Calculated properties

A sulfur-for-oxygen substitution in orthorhombic La5Sn3O (Fmmm, No. 69) (1 in every 4 substituted) was studied in r2SCAN meta-GGA, where its N(E) within ~0.4 eV of EF equals 0.786 states/eV per atom.

Within HSE06 hybrid DFT, the (110) surface of cubic CoPtZn2 (Fm-3m, No. 225) (10.4 Å thick film) is found to have a net magnetic moment μ of 0.4 μB per atom.

The (001) surface of Hf2TiO6 (P42/mnm) (14.0 Å film) was studied in r²SCAN+D3(BJ), where its electron affinity equals 1.9 eV.

Within MS-B86bl, the (101) surface of tetragonal Ca9In4 (I4/m, No. 87) (14.7 Å thick film) is found to have a N(E) within ~0.2 eV of EF of 0.718 states/eV per atom.

tetragonal WCoNi2 (I4/mmm, No. 139) was studied in GGA-PBEsol, where its N(E) within ~0.4 eV of EF equals 0.929 states/eV per atom.

Within SevenNet-0 (machine-learned potential), CaPd3Al2 (P6/mmm) is found to have a volume of 18 Å^3/atom.

Within evGW0@r²SCAN, rhombohedral Al2SnI6 (R3, No. 146) is found to have a calculated bandgap of 3.7 eV.

Within r2SCAN meta-GGA, the (100) surface of monoclinic Ag5Al3 (C2/m, No. 12) (9.2 Å thick film) is found to have an average nearest-neighbor distance of 2.692 Å, a slab thickness between the outermost nuclei of 8.758 Å and a minimum interatomic distance of 2.651 Å.

Within SevenNet-l3i5 (machine-learned potential), a lead-for-indium substitution (next to 2 P and 2 Sb) in orthorhombic ordered InP0.75Sb0.25 (Pmm2, No. 25) (1 in every 16 substituted) is found to have a substitutional energy of 0.7 eV.

rhombohedral Hf3ZrCN2 (R3m, No. 160) was studied in optB88-vdW, where its N(E) within ~0.4 eV of EF equals 0.480 states/eV per atom.

rhombohedral SrPbSe2 (R-3m, No. 166) was studied in r2SCAN meta-GGA, where its calculated direct band gap equals 1.896 eV.

The (001) surface of monoclinic YSc2Te4 (C2/m, No. 12) (6.4 Å thick film) was studied in DFT-LDA (remark: doubtful: it includes the strain energy of another functional's geometry), where its surface formation energy equals 1.0 J m⁻².

Within HSE06 hybrid DFT, the neutral barium self-interstitial in cubic NaBaHgBi (F-43m, No. 216) (32-atom supercell) is found to have a calculated largest energy gap near the Fermi level of 0.607 eV.

Within HSE06 hybrid DFT, a zirconium-for-aluminum substitution (site 2 of 3) in orthorhombic FeAl6 (Cmcm, No. 63) (1 in every 24 substituted) is found to have a N(E) within ~0.4 eV of EF of 0.274 states/eV per atom.

Within SCAN, monoclinic ordered BiSbSTe1.5Se0.5 (Cm, No. 8) is found to have a conduction-band effective mass of 0.28 m_e.

In experiments on Mn3Ga (P63/mmc), the ordered moment is 2.4 μB (D0_19, for Mn). Within r²SCAN-L, hexagonal Mn3Ga (remark: not the ground state) is found to have a N(E) within ~0.4 eV of EF of 0.875 states/eV per atom, a degree of spin polarisation around EF of -36.62 % and a maximum site-projected spin moment of 3.339 μB.

Within HSE06 hybrid DFT, monoclinic Pd3Se4 (C2/m, No. 12) is found to have an E_f of -0.3 eV atom⁻¹.

Within DFT-LDA, monoclinic Pt4CuSn (C2/m, No. 12) (remark: doubtful: it includes the strain energy of another functional's geometry) is found to have an E_f of -0.2 eV atom⁻¹.

TaW2S4Se2 (Cm) was studied in DFT-LDA, where its N(E) within ~0.2 eV of EF equals 0.336 states/eV per atom.

Within r²SCAN+SOC, the (100) surface of Sc3Pt2Al (Immm) (5.3 Å film) is found to have a N(E) within ~0.2 eV of EF of 0.616 states/eV per atom.

Within SG4, monoclinic La4RuAu (C2/c, No. 15) is found to have a calculated bandgap of 0.0 eV.

Within optPBE-vdW, cubic Cs2InCrCl6 (Fm-3m, No. 225) (remark: not the ground state) is found to have a net magnetic moment μ of 0.3 μB per atom.

Within r²SCAN+rVV10, a sheet of PtTa2Se6 (C2/m) (2 layers) is found to have an energy of cleavage of 0.4 J m⁻².

A neutral silicon-on-phosphorus antisite in tetragonal Ca2Cu4Si3P (P4mm, No. 99) (40-atom supercell) was studied in r2SCAN meta-GGA, where its N(E) within ~0.4 eV of EF equals 0.264 states/eV per atom.